Computed values

At the DFT-PBEsol level, ordered AlP0.5As0.5 in P-6m2, No. 187 shows an atomic volume of 16.9 Å3/atom.
At the DFT-HSE06 level, the point defect Vac_Pd^× (next to 11 Au and 1 Pd) in Pd3Au13 in Amm2, No. 38 (32-site supercell) shows a density of states within about 0.4 eV of the Fermi energy of 0.231 states/eV per atom.
According to RS-DDH, a neutral Ba vacancy in BaIn2O4 in Fd-3m (28-atom cell) has a computed HOMO-LUMO energy gap ΔEHL of 2.055 eV, a total spin moment per cell of 2 Bohr magnetons and a largest atomic spin magnetic moment of 0.452 Bohr magnetons.
At the DFT-HSE06 level, Hf2W2C3Si in P63/mmc, No. 194 shows a density of states within about 0.4 eV of the Fermi energy of 0.286 states/eV per atom.
According to DFT-PBEsol, VSnGe in P3212, No. 153 has a bulk modulus K of 124 GPa.
At the DFT-r2SCAN level, the point defect Vac_Al^× (site 3 of 3) in Ga3Al3PSb5 in Pmm2, No. 25 (24-site supercell) shows a computed max. energy gap near EF of 0.277 eV and a computed HOMO-LUMO energy gap ΔEHL of 0.000 eV.
At the DFT-PBEsol level, the point defect Vac_Cl^× in CsZnInCl6 in P312, No. 149 (27-site supercell) shows an average outward relaxation of the first-neighbor shell around the defect of 0.219 Å and a largest displacement of a host atom of 0.925 Å.
At the DFT-HSE06 level, the point defect Li_Ni (next to 6 Fe, 2 Mn, 3 Ni and 1 Pt) in MnFe2PtNi2 in Pm, No. 6 (dopant: Li, 25%) shows a density of states within about 0.4 eV of the Fermi energy of 0.344 states/eV per atom, a spin polarisation in the vicinity of the Fermi level of -35.71 %, a total spin moment per cell of 23.02 Bohr magnetons and a largest atomic spin magnetic moment of 3.983 Bohr magnetons.
According to DFT-r2SCAN, a (110) film of PdNiCu4 (thickness ≈ 9 Å, Zn substituted for the outermost Cu) has a computed band gap Eg of 0.00 eV.
At the DFT-r2SCAN level, Rb2GeClBr3 in Immm, No. 71 shows a lattice parameter along the a axis of 5.218 Å, a lattice parameter b of 5.430 Å, a cell length c of 17.30 Å, a density of 3.515 g/cc, an average nearest-neighbour interatomic distance of 2.916 Å and an average Br nearest-neighbor distance of 2.780 Å.
According to MS1, ordered Zn0.4Hg0.6Se0.2Te0.8 in C2, No. 5 (remark: doubtful: it includes the strain energy of another functional's geometry) has an alloy formation enthalpy from the I-4 parent compounds Zn5SeTe4 and Hg5SeTe4 of 4.821 meV/atom.
According to HISS, a (110) film of HfCu2In (thickness ≈ 9 Å) has a vacuum work function of 4.70 eV.
At the DFT-r2SCAN level, europium dicarbide(100) in I4/mmm, No. 139 (3.8 Å slab) (remark: doubtful) shows a vacuum work function of 3.51 eV.
At the DFT-HSE06 level, the point defect Vac_N^× (next to 3 Hf and 3 Zr) in ordered Hf0.25Zr0.5Ti0.25N in P3m1, No. 156 (32-atom host supercell, chemical potentials taken from the elemental phases) (remark: doubtful: it includes the strain energy of another functional's geometry) shows a formation enthalpy of 3.56 eV.
According to MACE-MPA-0 (machine-learned potential), the point defect Sb_Bi in CaBiS2Cl in C2/m, No. 12 (substituted fraction x = 1/6) has a ΔE_sub of 0.24 eV.
According to r2SCAN+SOC, the (100) surface of PtAg2 in P2/m (6.9 Å film) has a computed band gap Eg of 0.00 eV.